Simulation summary

A Cl atom (bonded to 3 Ru of the surface; one of 2 alike) of reacted SiMeCl3 (split into CH3ClSi (on O and Ru) and 2 × Cl (on Ru)) on O(2×2)/Ru(0001) surface with hcp-site O at 1/4 ML coverage (at a coverage of 0.99/nm²) was studied in RPBE ΔSCF on r2SCAN+rVV10 geometries (remark: its lab check passed, but had no case like this; other products may be lower), where its Cl 2p3/2 BE (vs. EF, one-point calibration to experiment) equals 198.55 eV.